Simulation summary

V/N co-substituted anatase TiO₂ with 1 V on the Ti sublattice and 1 N on the O sublattice per 8 f.u., lowest arrangement found, stress-free, space group Cm, the ideal anatase cell's axes a ≤ b | DFT-LDA (remark: the same calculation in r2SCAN+rVV10 missed its lab check) | soft-mode frequency ωs in the a direction: 256 cm⁻¹ | frequency of the b-polarised soft phonon: 195 cm⁻¹ | frequency of the c-polarised soft phonon: 301 cm⁻¹ | ratio of the soft-mode dielectric strength to the ionic permittivity along a: 0.69 | relative contribution of the soft mode to the lattice dielectric constant along b: 0.15 | soft-mode fraction of the ionic dielectric constant along c: 0.30
isolated Al⁰–Sb⁰ atom pair, lowest electronic state found, the interaction energy over the bare nuclei's repulsion | scalar-relativistic r2SCAN (remark: not checked against measurements) | screening function χ at an internuclear separation of 1.2 Å: 0.00597 | screening function χ at an internuclear separation of 1.3 Å: 0.00437 | screening function χ at an internuclear separation of 1.4 Å: 0.00318 | screening function χ at an internuclear separation of 1.5 Å: 0.00227 | screening function χ at an internuclear separation of 1.6 Å: 0.00155 | screening function χ at an internuclear separation of 1.8 Å: 0.000578
NH₂* dissociation to NH* + H* on the RhAl(110) surface exposing both Al and Rh | harmonic transition-state theory on RPBE//rev-vdW-DF2 | log₁₀ of the forward rate constant kf (s⁻¹) at 200 °C: 3.8 | log₁₀ of the forward rate constant kf (s⁻¹) at 300 °C: 5.5 | log₁₀ of the forward rate constant kf (s⁻¹) at 400 °C: 6.6 | log10 of the reverse reaction rate per site in s⁻¹ at unit coverages and 300 °C: 3.0
beta-silicon nitride, Mg dopant on a Si site, charge 0, spin 1, about Cs symmetry, nucleus: N with 2 Si at 1.73 Å and 1 Mg at 2.02 Å, 3.09 Å from the atom with the most spin | r2SCAN on HSE06 geometries (remark: in a test radical the isotropic part was over 25% off the all-electron value) | a_iso(¹⁴N): 14.5 MHz | dipolar hyperfine coupling T of ¹⁴N (A∥ = A_iso + 2T): 12.6 MHz
W atom inserted into amorphous Ru₇₀Ta₃₀, relaxed from the largest voids, mean over sites | PBEsol on r2SCAN geometries (remark: not checked against measurements; a learned potential made the glass; some hops end in hardly any well) | insertion energy at the transition state of the easiest hop, with respect to bulk W: 2.32 eV
α-quartz SiO₂(0001) surface with a geminal silanol density of 9.7 nm⁻², ordered monolayer of the silanetriol C12H25F3O3Si (O-H* + R-Si(OH)3 → O-Si(OH)2R* + H2O, R = 12,12,12-trifluorododecyl), 3.25 molecules per nm², 2 per cell | rev-vdW-DF2 (remark: not checked against measurements; the silanes aren't cross-linked) | ΔE_rxn per molecule (vs uncoated surface + gas, negative if favourable): -1.42 eV | areal reaction energy ΔE/A (uncoated surface and gas as reference, ΔE < 0 favorable): -4.6 eV/nm²
gaseous Ni(vtms)(CO)2, name: dicarbonyl(vinyltrimethylsilane)nickel | r2SCAN-D4//ωB97X-D3(BJ) (remark: not checked against measurements; the double hybrid and the other functionals disagree) | ionization energy without geometry relaxation: 8.18 eV | IP_ad: 7.95 eV
bare Cu₂O(111) surface, ordered monolayer of the thiol C4H10S (R-SH → RS* + H*, R = butyl, H* on a surface anion), 3.23 molecules per nm², 1 per cell | optB88-vdW on rev-vdW-DF2 geometries (remark: this kind of calculation missed its lab check; such changes were mostly too negative; a non-stoichiometric surface may be more stable; includes a rearrangement of the surface) | coating-induced vacuum level shift without band bending: -1.35 eV
single Sn atom on free-standing graphene with a six-atom vacancy (one ring removed) whose 6 edge atoms are each terminated by one F | RPBE on r2SCAN+rVV10 geometries (remark: the same calculation in r2SCAN+rVV10 missed its lab check; the highest hop lies on one face, not in the crossing) | transition-state energy relative to the isolated atom, for passage through the sheet: 0.69 eV | ΔETS for passing through the sheet (ref. adatom on pristine sheet): 0.66 eV
amorphous In-Zn oxide (In:Zn = 1:5), O atom (bonded to 4 Zn; 2.45 Å from the defect) at an O vacancy holding two H (charge 0; as two H on metals; the missing O was bonded to 1 In and 3 Zn; nearest metals Zn at 2.0 Å, Zn at 2.1 Å, In at 2.4 Å, Zn at 2.6 Å and Zn at 2.6 Å) | r2SCAN meta-GGA (remark: not checked against measurements; a learned potential made the glass; with the core hole its sign may differ) | O 1s BE shift (initial state only) vs. mean O BE of the defect-free film: 0.11 eV | ΔEB(O 1s, initial state) with respect to the same site in the defect-free cell: -0.26 eV
H2 adsorbed on Ru(0001) precovered with 1.9 dmpd per nm², 1.59 nm² cell, dmpd: 2,4-dimethylpentadienyl | r2SCAN+rVV10//rev-vdW-DF2 (remark: the same calculation in rev-vdW-DF2 missed its lab check on clean surfaces; an adsorbed state may be short-lived) | binding energy to the surface (negative if bound): -0.33 eV
NO on Co/Si-terminated CoSi₂(110) | r2SCAN+rVV10//rev-vdW-DF2 (remark: the same calculation in rev-vdW-DF2 missed its lab check on binding energies) | adsorption free energy in the harmonic approximation at 200 °C and 10 Pa: -0.93 eV | adsorption free energy in the harmonic approximation at 300 °C and 10 Pa: -0.70 eV | adsorption free energy in the harmonic approximation at 400 °C and 10 Pa: -0.46 eV
CH adsorbed on Rh(211) precovered with 16.9 O per nm², 1.07 nm² cell | rev-vdW-DF2 (remark: the surface itself rearranges; an adsorbed state may be short-lived; the layer has a lower arrangement that the search missed; may include a further rebuilding of the surface; the layer is metastable) | nearest-neighbour C_ads–Rh_surf distance: 1.95 Å | r(C–H) within the adsorbate: 1.10 Å
tetragonal (P42/nmc) HfO2 with Y on 6.25% of the cation sites, Ti on 3.12% of the cation sites and compensating vacancies on 1.56% of the O sites, stress-free, one quasi-random Hf29Y2TiO63 cell | r2SCAN meta-GGA (remark: not checked against measurements) | smallest of the three pseudocubic lattice parameters: 5.082 Å | intermediate edge length of the pseudocubic cell: 5.086 Å | long-axis lattice parameter of the pseudocubic cell: 5.168 Å
H₂O + Si(OH)₃(CH₂Cl) → CH₃Cl + Si(OH)₄ (in water), undissociated molecules at 1 mol/L in pure water, no explicit solvent | ωB97M-V/C-PCM//B3LYP-D4 (remark: checked against only a few measurements) | free-energy change ΔG from reactants to products at 25 °C: -118.2 kJ/mol
reaction SiN(C(CH3)(NCH(CH3)2))(CH(CH3)2)* → iPr-amd* + Si* on Co(0001), iPr-amd: N,N'-diisopropylacetamidinate | optB88-vdW//rev-vdW-DF2 (remark: the same calculation in rev-vdW-DF2 missed its lab check; the barrier may be far too high, as the path may not begin at the reactant's lowest pose) | intrinsic activation energy of the surface step, from the adsorbed reactant: 0.57 eV
CH₃CH₂CH₂* → CH₃CH₂CH* + H* on the Al-terminated Al₃Ti(110) surface | harmonic transition-state theory on r2SCAN+rVV10//rev-vdW-DF2 (remark: the same calculation in rev-vdW-DF2 missed its lab check on barriers) | log₁₀ of the forward rate constant kf (s⁻¹) at 200 °C: 3.9 | log₁₀ of the forward rate constant kf (s⁻¹) at 300 °C: 5.4 | log₁₀ of the forward rate constant kf (s⁻¹) at 400 °C: 6.5 | log10 of the reverse reaction rate per site in s⁻¹ at unit coverages and 300 °C: 6.5
gas-phase dissociative electron attachment e⁻ + Ge(iPr)Cl3 → Ge(iPr)Cl2 + Cl⁻ | ωB97M-V//ωB97X-D3(BJ) (remark: not checked against measurements) | 0 K thermochemical threshold energy: 0.43 eV
NiCp2 adsorbed on Ni(111) | optB88-vdW//rev-vdW-DF2 (remark: the same calculation in rev-vdW-DF2 missed its lab check on binding energies) | adsorption free energy in the harmonic approximation at 200 °C and 10 Pa: -0.36 eV | adsorption free energy in the harmonic approximation at 300 °C and 10 Pa: -0.09 eV | adsorption free energy in the harmonic approximation at 400 °C and 10 Pa: 0.17 eV
AlOs [Pm3̄m], Al self-interstitial | PBEsol + transition-state theory with r2SCAN vibrations (remark: the same calculation in r2SCAN missed its lab check on diffusion in compounds; a lower path may exist) | log10(D_defect / cm² s⁻¹) at 300 °C: -6.2
SiHCl₂* → SiHCl* + Cl* on Mo(110) | r2SCAN+rVV10//rev-vdW-DF2 (remark: the same calculation in rev-vdW-DF2 missed its lab check; the saddle is mainly another motion than the bond's breaking) | intrinsic activation energy of the surface step, from the adsorbed reactant: 0.01 eV
(2×2)-O_fcc/Ir(111) at θ_O = 0.25, C atom (in C4H10AlO; bonded to 3 H and C; C-C 1.51 Å) of reacted AlMe2(OiPr) (split into C4H10AlO (on Ir and O) and CH3 (on O)), coverage 0.98 per nm² | PBEsol ΔSCF on r2SCAN+rVV10 geometries (remark: not checked against measurements; other products may be lower) | core-level C 1s binding-energy shift (relative to C bonded to 3 H and C in gaseous AlMe2(OiPr), after adding the adsorbate-free surface's work function): -0.67 eV
gas-phase reaction CoCp(CO)(NCMe) → CoCp(CO) + MeCN, NCMe: acetonitrile | r2SCAN-D4//PBE0-D3(BJ) (remark: this method missed its lab check; a ground state's spin is unsure) | BDE_298: 87.9 kJ/mol
gaseous MoCl5, 10 Pa in 100 Pa of N2 | unimolecular rate theory on ωB97M-V//PBE0-D3(BJ) (remark: this method missed its lab check on main-group rates) | log10(k_max / s⁻¹) for total one-step unimolecular decomposition at 100 °C, with k_max an upper bound: -6.4 | log10(k_max / s⁻¹) for total one-step unimolecular decomposition at 200 °C, with k_max an upper bound: -2.2 | log10(k_max / s⁻¹) for total one-step unimolecular decomposition at 300 °C, with k_max an upper bound: 0.4 | log10(k_max / s⁻¹) for total one-step unimolecular decomposition at 400 °C, with k_max an upper bound: 2.0 | lower bound on the temperature at which the total one-step unimolecular decomposition rate reaches 0.01 s⁻¹: 205 °C